Calculated properties

According to HSE06, FeSi2 (Fm-3m) (+1% biaxial strain in the (111) plane) has a wavenumber of the lowest-lying optical phonon at the Brillouin zone centre (negative if imaginary) of 280.4 1/cm.

According to r2SCAN+D3(BJ), MgCdZn2Se4 (I-42m) (remark: doubtful: it includes the strain energy of another functional's geometry) has a formation enthalpy of -0.95 eV per atom.